r2SCAN gives Fe4GaAl5 (Pmmm) a stiffness coefficient c44 of 112 GPa, a stiffness coefficient c55 of 97.7 GPa and a stiffness coefficient c66 of 127 GPa.
r2SCAN predicts that Ga2 Ni1 Y8 (#12) has a stiffness coefficient c44 of 41.1 GPa, a stiffness coefficient c55 of 15.7 GPa, a stiffness coefficient c66 of 41.1 GPa, a stiffness coefficient c15 of 4.1 GPa, a stiffness coefficient c25 of 0.1 GPa and a stiffness coefficient c35 of -10.8 GPa.
r2SCAN gives Hf1 P4 Sc2 Zr1 (#10) a stiffness coefficient c46 of 29.9 GPa.
r2SCAN gives Au3 Mg4 Pd2 (#12) a stiffness coefficient c44 of 60.4 GPa, a stiffness coefficient c55 of 34.4 GPa, a stiffness coefficient c66 of 62.2 GPa, a stiffness coefficient c15 of 21.8 GPa, a stiffness coefficient c25 of -5.8 GPa and a stiffness coefficient c35 of -8.5 GPa.